Simulation summary

At the HSE06 hybrid DFT level, Se substituting for N in CaCo2B2N in I4/mmm (1 in 5) shows a DOS near E$_F$ (about ±0.4 eV) of 0.187 states/eV per atom, a spin polarization near E$_F$ of -0.01 %, a total spin moment m$_s$ of the cell of 4.809 μB and a largest local magnetic moment (spin contribution) of 1.422 μB.
According to GGA-PBEsol, Ta3Zr3GaBi2 in P-62m (remark: doubtful: the cell's symmetry or starting geometry may have kept it from a lower structure) has a DOS near E$_F$ (about ±0.4 eV) of 0.936 states/eV per atom.
According to HSE06 hybrid DFT, a neutral missing O atom (next to 2 Ru and 1 W) in RuWO$_5$ in No. 51 (periodic cell with 28 atoms) has a DOS near E$_F$ (about ±0.4 eV) of 0.099 states/eV per atom.
At the GGA-PBEsol level, a neutral Pt-on-Mg antisite (4-fold site) in Mg$_6$RhPt in No. 12 (periodic cell with 32 atoms) shows a DOS near E$_F$ (about ±0.4 eV) of 0.351 states/eV per atom.
According to LAK, a neutral Ge-on-Si antisite (site 5 of 7) in GeSi$_7$C$_7$Sn in No. 8 (periodic cell with 48 atoms) has a DOS near E$_F$ (about ±0.4 eV) of 0.072 states/eV per atom.
At the GGA-PBEsol level, a neutral Sb vacancy in Ta2NbSb in P42/mmc (32-atom cell) shows a DOS near E$_F$ (about ±0.4 eV) of 0.862 states/eV per atom.
According to GGA-PBEsol, Ga substituting for Sn in Pd2Sn in Pnma (1 in 8) has a DOS near E$_F$ (about ±0.4 eV) of 0.336 states/eV per atom.
At the GGA-PBEsol level, a Sb substitutional on Bi in Au$_6$Sn$_2$Bi in No. 15 (1 in every 4 substituted) shows a DOS near E$_F$ (about ±0.4 eV) of 0.370 states/eV per atom.
At the HSE06 hybrid DFT level, N substituting for O in FeMoO4 in F-43m (1 in 16) shows a DOS near E$_F$ (about ±0.4 eV) of 0.005 states/eV per atom, a total spin moment m$_s$ of the cell of 17 μB and a largest local magnetic moment (spin contribution) of 3.889 μB.
At the r2SCAN meta-GGA level, Ir2Pt2Cu3 in P-1 shows a DOS near E$_F$ (about ±0.4 eV) of 0.842 states/eV per atom.
At the revTPSS level, Hf$_2$Ta$_3$Ge$_4$ in No. 14 shows a DOS near E$_F$ (about ±0.4 eV) of 0.368 states/eV per atom.
At the GGA-PBEsol level, a neutral Sr-on-Ca antisite (next to 3 Ca, 1 Sr and 12 Zn) in SrCa$_3$Zn$_8$ in No. 156 (periodic cell with 36 atoms) shows a DOS near E$_F$ (about ±0.4 eV) of 0.477 states/eV per atom.
According to r2SCAN+SOC, a Be substitutional on Ge in Hf$_2$Ge in No. 140 (1 in every 8 substituted) has a DOS near E$_F$ (about ±0.4 eV) of 0.549 states/eV per atom.
According to r2SCAN meta-GGA, a neutral Si-on-C antisite (site 3 of 3) in silicon carbide in No. 44 (periodic cell with 30 atoms) has a DOS near E$_F$ (about ±0.4 eV) of 0.127 states/eV per atom.
According to GGA-PBEsol, the point defect Lu_Y in Mn2 N1 P1 Y1 in Cmcm (substituted fraction x = 1/6) has a DOS near E$_F$ (about ±0.4 eV) of 0.774 states/eV per atom, a spin polarization near E$_F$ of -14.31 %, a total spin moment m$_s$ of the cell of 5.917 μB and a largest local magnetic moment (spin contribution) of 0.627 μB.
According to vdW-DF-cx, RuCuZn$_2$ in No. 123 has a DOS near E$_F$ (about ±0.4 eV) of 0.401 states/eV per atom.
According to HISS, a Bi substitutional on Te in Hf$_3$S$_5$Te in No. 156 (1 in every 4 substituted) (remark: doubtful) has a DOS near E$_F$ (about ±0.4 eV) of 0.168 states/eV per atom.
At the HISS level, Br substituting for Se (site 1 of 3) in TaSn2S3Se3 in P3m1 (16.7% Br) shows a DOS near E$_F$ (about ±0.4 eV) of 0.257 states/eV per atom.
According to GGA-PBEsol, Cu$_2$Ag$_2$Al$_3$ in No. 1 has a DOS near E$_F$ (about ±0.4 eV) of 0.292 states/eV per atom, a highest Gamma-point phonon wavenumber of the calculated cell of 320.1 cm-1 and an E$_{mix}$ (ref. Ag$_4$Al$_3$ and Cu$_4$Al$_3$, both R3) of 25.70 meV/atom.
According to r2SCAN meta-GGA, chromium gallium carbide in No. 166 has a DOS near E$_F$ (about ±0.4 eV) of 0.726 states/eV per atom, a spin polarization near E$_F$ of 47.74 % and a largest local magnetic moment (spin contribution) of 1.929 μB.
At the r2SCAN meta-GGA level, NiCuAl$_4$ in No. 164 shows a DOS near E$_F$ (about ±0.4 eV) of 0.361 states/eV per atom.
At the r2SCAN meta-GGA level, a neutral missing Au atom (site 1 of 2) in Au$_4$In$_{10}$Bi in No. 2 (periodic cell with 30 atoms) shows a DOS near E$_F$ (about ±0.4 eV) of 0.375 states/eV per atom.
According to MGGAC, Hf4AlC2Te in P-6m2 has a DOS near E$_F$ (about ±0.4 eV) of 0.245 states/eV per atom.
At the GGA-PBEsol level, a neutral missing Ni atom in Co$_5$Ni in No. 189 (periodic cell with 36 atoms) shows a DOS near E$_F$ (about ±0.4 eV) of 0.967 states/eV per atom, a spin polarization near E$_F$ of -52.31 %, a total spin moment m$_s$ of the cell of 51.98 μB and a largest local magnetic moment (spin contribution) of 1.700 μB.